Calculated properties

DFT-LDA gives Ga-site Cd (site 1 of 3) in InGaSb2 (space group Cm) (Cd doping level: 16.7%) a computed gap between filled and empty levels of 0.000 eV.

DFT-LDA predicts that the (110) surface of Pb6S3SeTe2 (space group P2/m) (11.5 Å film) (remark: doubtful: it includes the strain energy of another functional's geometry) has a surface energy of 0.6 J/m2.

DFT (PBEsol) predicts that a neutral vacant Ti site in HfTiSi4 (space group Amm2) (30-atom simulation cell, with respect to the elemental phases) has a formation energy of 2.9 eV.

GFN1-xTB (tight binding) gives Si2CGe (space group I-42d) a volume of 16 Å³/atom.